Task: estimate the hybrid DFT (HSE06) result for Na_In in bixbyite indium(III) oxide (space group Ia-3, no. 206) (charge -1, spin 1/2, on the In site with 6 O at a mean 2.18 Å, about C1 symmetry, nucleus: Na with 6 O at 2.29 to 2.48 Å, part of the defect, 2.48 Å from the atom with the most spin) (remark: this charge is never the stable one; the isotropic part lacks core polarization).
Answer: principal component of the sodium-23 hyperfine interaction closest to zero -0.03 MHz, A(²³Na) principal component of intermediate magnitude -5.21 MHz and principal ²³Na hyperfine coupling constant (largest in magnitude) -5.27 MHz

Q: What does hybrid DFT (HSE06) give for Na_Ga in wurtzite gallium nitride (space group P63mc, no. 186) (charge -1, spin 1/2, about Cs symmetry, nucleus: Na with 4 N at 2.19 to 2.26 Å, part of the defect, 2.26 Å from the atom with the most spin) (remark: the isotropic part lacks core polarization)?
A: The principal component of the sodium-23 hyperfine interaction closest to zero is 13.4 MHz, the A(²³Na) principal component of intermediate magnitude is -18.6 MHz and the principal ²³Na hyperfine coupling constant (largest in magnitude) is -18.6 MHz.

Task: estimate the hybrid DFT (HSE06) result for Na_Ga in β-gallium(III) oxide (charge -1, spin 1/2, on the Ga site with 6 O at a mean 2.00 Å, about C1 symmetry, nucleus: Na with 6 O at 2.11 to 2.28 Å, part of the defect, 2.28 Å from the atom with the most spin) (remark: the isotropic part lacks core polarization).
Answer: principal component of the sodium-23 hyperfine interaction closest to zero 2.32 MHz, A(²³Na) principal component of intermediate magnitude -6.08 MHz and principal ²³Na hyperfine coupling constant (largest in magnitude) -6.11 MHz